DFT results

| compound | system | functional | remark | result |
|---|---|---|---|---|
| Cl on O's site in amorphous InGaZnO4 | at an O site originally bonded to Ga at 1.92 Å, Zn at 1.94 Å, Zn at 1.99 Å, Zn at 2.06 Å | DFT-HSE06 | a learned potential made the glass; not checked against measurements; one site in one model | incorporation energy of ½Cl₂ into the O vacancy (initial charge 0, final charge +1, Fermi energy at the CBM, negative if exothermic) -2.30 eV; incorporation energy of ½Cl₂ into the O vacancy (initial charge +2, final charge +1, Fermi energy at the CBM, negative if exothermic) -2.81 eV |
| F_O defect in a-In-Ga-Zn-O with a cation ratio of In:Ga:Zn = 3:2:1 | on a threefold-coordinated O site with Ga (1.85, 1.88 Å) and In (2.20 Å) neighbors in the pristine host | DFT-HSE06 | a learned potential made the glass; not checked against measurements; one site in one model | incorporation energy of ½F₂ into the O vacancy (initial charge 0, final charge +1, Fermi energy at the CBM, negative if exothermic) -4.74 eV; incorporation energy of ½F₂ into the O vacancy (initial charge +2, final charge +1, Fermi energy at the CBM, negative if exothermic) -3.99 eV |
| N_O defect in a-In-Ga-Zn-O with a cation ratio of In:Ga:Zn = 2:1:2 | on a threefold-coordinated O site with Ga (1.78, 1.91 Å) and In (2.15 Å) neighbors in the pristine host | DFT-HSE06 | a learned potential made the glass; not checked against measurements, and a related check on crystals missed; one site in one model | incorporation energy of ½N₂ into the O vacancy (initial charge 0, final charge -1, Fermi energy at the CBM, negative if exothermic) 1.32 eV; incorporation energy of ½N₂ into the O vacancy (initial charge +2, final charge -1, Fermi energy at the CBM, negative if exothermic) 1.71 eV |